Calculated properties

Formula, Space group, Method, V/N [Å^3/atom]
Li8IrO6, P63cm, PBE, 9.9